Calculated properties

We ran r²SCAN on Li₃Mn(CN₂)N (P4/nmm, tetragonal) and found that its largest atom-resolved magnetic moment is 3.44 μB, its magnetization is 0.00 T and its energy gain of the FM state over the most stable alternative spin configuration is -917 meV per magnetic atom.

We ran r²SCAN on Zr₃Fe₂H₈ (Cmmm, orthorhombic) and found that its largest atom-resolved magnetic moment is 1.76 μB, its magnetization is 0.00 T, its abs(P(E_F)) is 0.0 % and its energy gain of the FM state over the most stable alternative spin configuration is -93 meV per magnetic atom.

When monoclinic vanadium dioxide (P2₁/c, monoclinic) is calculated with r²SCAN, the largest atom-resolved magnetic moment is 0.86 μB, the magnetization is 0.40 T, the abs(P(E_F)) is 100 % and the energy gain of the FM state over the most stable alternative spin configuration is 50 meV per magnetic atom.

We ran PBE on CoHf(BO₃)₂ (R3̄, rhombohedral) and found that its largest atom-resolved magnetic moment is 2.54 μB, its magnetization is 0.00 T and its energy gain of the FM state over the most stable alternative spin configuration is -2 meV per magnetic atom.